At the DD-r²SCANH level, a neutral Cu interstitial in MgMn2Cl6 [C2/m] (36-atom cell) (remark: not the ground state) shows a computed maximum gap around the Fermi energy of 4.045 eV, a computed HOMO-LUMO gap of 1.519 eV, a total spin moment ms of the cell of 39 Bohr magnetons and a largest local magnetic moment (spin contribution) of 4.648 Bohr magnetons. According to GGA-PBEsol, the (100) RuCo2CuAl4 surface [#139] (7.9 Å thick layer) has a total magnetic moment per atom of 0.11 Bohr magnetons per atom.